rMS-RPBEl gives the As_{Si} defect (5-fold site) in YIrSi3 (I4mm, #107) (1/15 substitution) (remark: doubtful: it includes the strain energy of another functional's geometry) a substitution energy of 0.1 eV.
HSE06 hybrid DFT gives the W_{Si} defect in magnesium orthosilicate (Cmc21, #36) (1/10 substitution) (remark: doubtful: the run may have ended in a false, metastable or unconverged electronic or spin state) a substitution energy of 3.7 eV.
HSE06 hybrid DFT gives Pd substituting for Ru in RuAl5 (I4/mcm) (1 in 8) (remark: doubtful: it includes the strain energy of another functional's geometry) a substitution energy of -0.2 eV.
HSE06 hybrid DFT gives the Br_{N} defect in c-zirconium(IV) nitride (I-43d, #220) (1/16 substitution) a substitution energy of 5.9 eV.
HSE06 hybrid DFT predicts that the Br_{O} defect in alpha-silver gallium oxide (1/14 substitution) (remark: doubtful: it includes the strain energy of another functional's geometry) has a substitution energy of 4.1 eV.
DFT (PBEsol) predicts that the Se_{Si} defect (site 2 of 2) in coesite (silica) (1/8 substitution) has a substitution energy of 8.1 eV.
MACE-MPA-0 (machine-learned potential) gives the Na_{Zr} defect in HfZr2NbN4 (P4/mmm, #123) (1/8 substitution) a substitution energy of 2.2 eV.
r2SCAN meta-GGA gives Pt substituting for Ir in TaIrGe (F-43m) (1 in 8) (remark: doubtful) a substitution energy of 1.2 eV.
DFT (PBEsol) predicts that W substituting for Ta (site 1 of 2) in Ta3Nb4 (I4/mmm) (1 in 15) has a substitution energy of -0.1 eV.
r2SCAN meta-GGA predicts that the Ga_{Sn} defect (5-fold site) in Ba2Pd4AuSn3 (C222, #21) (1/9 substitution) has a substitution energy of 0.0 eV.
r2SCAN meta-GGA gives the As_{Si} defect (next to 4 Si) in SiSn (I-4, #82) (1/15 substitution) a substitution energy of 0.8 eV.
vdW-DF2 gives Ga substituting for Ni (next to 4 Fe and 8 Ni) in Fe4Pt4Ni5 (P-1) (1 in 10) (remark: doubtful: it includes the strain energy of another functional's geometry) a substitution energy of 0.0 eV.
HSE06 hybrid DFT gives the Fe_{Pt} defect in Pt2B (P63/mmc, #194) (1/16 substitution) (remark: doubtful: it includes the strain energy of another functional's geometry) a substitution energy of 0.0 eV.
SevenNet-l3i5 (machine-learned potential) gives the Bi_{Hf} defect in tetragonal strontium hafnate (I4/mcm, #140) (1/8 substitution) a substitution energy of 8.7 eV.
vdW-DF3-opt2 gives the Pt_{Ta} defect in 1T-tantalum disulfide (1/9 substitution) (remark: doubtful: it includes the strain energy of another functional's geometry) a substitution energy of 2.9 eV.
SevenNet-0 (machine-learned potential) gives the Li_{Pb} defect in PbBiO2F (P21/m, #11) (1/6 substitution) a substitution energy of -0.7 eV.
HSE06 hybrid DFT gives the Cs_{K} defect in orthorhombic perovskite potassium niobate (1/6 substitution) a substitution energy of 1.4 eV.
SevenNet-0 (machine-learned potential) gives the Hg_{Al} defect (site 4 of 6) in ScAl3N4 (P3m1, #156) (1/18 substitution) a substitution energy of 5.6 eV.
DFT (PBEsol) predicts that Nb substituting for In in InGaZnO4 (R3m) (1 in 4) has a substitution energy of -0.6 eV.
HSE06 hybrid DFT gives Si substituting for C in Zr3V3C (Fd-3m) (1 in 4) a substitution energy of 1.6 eV.
DFT (PBEsol) predicts that the Bi_{Sn} defect (site 1 of 4) in SnSiGe2 (P3m1, #156) (1/12 substitution) has a substitution energy of 1.0 eV.
PET-OMat-S+D3(BJ) (machine-learned potential) predicts that Cl substituting for S (next to 3 Hf) in HfPt2S2Se4 (P3m1) (1 in 8) has a substitution energy of -0.1 eV.
r2SCAN meta-GGA gives the Ga_{Ge} defect in kesterite Ag2ZnGeSe4 (1/5 substitution) a substitution energy of -0.5 eV.
MACE-MPA-0+D3(BJ) (machine-learned potential) gives Hg substituting for Ag in AgIBr2 (C2/m) (1 in 8) a substitution energy of -0.1 eV.
r2SCAN+rVV10 predicts that the Cd_{Bi} defect in MnBiNbO5 (P1, #1) (1/4 substitution) has a substitution energy of 0.4 eV.
r2SCAN meta-GGA predicts that the Cd_{Hg} defect in velikite (Cu2HgSnS4) (1/4 substitution) has a substitution energy of -1.1 eV.
DFT (PBEsol) predicts that the Al_{Si} defect (site 1 of 4) in SnSi4C5 (Cm, #8) (1/12 substitution) has a substitution energy of 1.4 eV.
HSE06 hybrid DFT gives the Cs_{Fr} defect in Fr2MoAgBr6 (Fm-3m, #225) (1/8 substitution) (remark: doubtful: it includes the strain energy of another functional's geometry) a substitution energy of -0.2 eV.
rev-vdW-DF2 predicts that the As_{S} defect (site 1 of 4) in ZrTaMo2S8 (P-6m2, #187) (1/32 substitution) has a substitution energy of 2.3 eV.
MS-B86bl predicts that the Sn_{Mg} defect in MgAlB4 (P6/mmm, #191) (1/4 substitution) (remark: doubtful) has a substitution energy of 2.7 eV.
HSE06 hybrid DFT predicts that Pb substituting for In in Mg2AuIn (P4/mmm) (1 in 8) (remark: doubtful: it includes the strain energy of another functional's geometry) has a substitution energy of 0.2 eV.
r2SCAN meta-GGA predicts that the Nb_{Ti} defect (7-fold site) in Ti5Se4 (I4/m, #87) (1/15 substitution) has a substitution energy of 0.6 eV.